{"compound": "MoPTe", "space_group": "P63/mmc", "method": "HSE", "theoretical Eg (direct) [eV]": 1.36}
{"compound": "CaZn2Al2", "space_group": "I4/mmm", "system": "wavelength: 633, thickness: 10", "method": "GGA-PBEsol", "b* component in CIE L*a*b* color space": 4, "C*": 6, "solar absorptance of a flat surface [%]": 36, "luminous transmittance in daylight (10 nm film) [%]": 16, "spectral width of the hyperbolic region [eV]": 0.00, "difference in %R between polarizations (λ = 633 nm) [points]": 6}